Calculated properties

NH3* → NH2* + H* on Mo(110) already carrying 2.9 × 10¹⁴ (CH3)3CN/cm², in-plane cell area 1.75 nm² by harmonic transition-state theory on RPBE//rev-vdW-DF2 (remark: any barrier to entering the layer is left out) → log10 of the reactive sticking probability at 300 °C, assuming no blocking by the layer -8.1
elementary step AlI3* → AlI2* + I* at the Al/Co-terminated (110) surface of CoAl by harmonic transition-state theory on RPBE//rev-vdW-DF2 (remark: it probably has a faster way to split) → log₁₀ of the surface reaction probability per collision from the gas phase at 300 °C 0.0